Simulation summary

r2SCAN+rVV10 gives the AsCuIn2Te2 (100) surface in I-4m2, no. 119 (outermost layer AsCuIn2Te2, subsurface AsCuIn2Te2, from the bulk band edges) an electron affinity χ of 4.58 eV.

HSE06 predicts that the (100) surface of Ca2Sn3O8 in C2/m (ending in Ca over 4 O, from the bulk band edges) has an electron affinity χ of 0.95 eV.